## trigonal Au2CaPb2Sc (#164)
HSE06 results
lowest optical phonon frequency at Γ (imaginary shown as negative): 43.17 cm⁻¹